First-principles data

r²SCAN+rVV10 predicts that hexagonal Ta₂Ba₄O₉ [P6₃/m, hexagonal] has a magnetic moment of 0.00 μB per atom.

r²SCAN+rVV10 predicts that orthorhombic Pr₃SiS₂ [Immm, orthorhombic] (ISPIN = 1) has a volume of 25.8 Å³ per atom.